amorphous SiO2 surface with 4.1 OH groups per nm², band of the symmetric N-C stretch of CH3 bonded to N (one mode per cell) at the reacting site after the step O-H* + SiMe3(NMe2) → O-SiMe2(NMe2)* + CH4, cell area 1.5 nm²; PBEsol (remark: one small patch, and a learned potential made the glass; the product may have lower forms); bond length averaged over the stretching bonds: 1.473 angstrom